{"compound": "a-InGaZnO₄ obtained at a quenching rate of 270 K ps⁻¹", "system": "Zn atom (bonded to 4 O; 3.19 Å from the defect) (the lower in coupling of 2 such) at an O vacancy holding two H (charge +2; as one H on metal and a hydroxyl; the missing O was bonded to 3 Zn; nearest metals Zn at 1.8 Å, Zn at 2.2 Å, Zn at 2.5 Å, Zn at 3.2 Å and In at 3.7 Å)", "method": "r2SCAN", "remark": "such values missed their lab check; a learned potential made the glass", "nuclear quadrupole coupling constant C_Q of ⁶⁷Zn [MHz]": 16.7, "electric field gradient asymmetry parameter": 0.78}
{"compound": "amorphous SiO2 of ordinary density, built by bond switching", "method": "HSE06 on r²SCAN+rVV10 cells", "remark": "the glass is a bond-switching model", "calculated HOMO–LUMO gap including tail states [eV]": 7.55}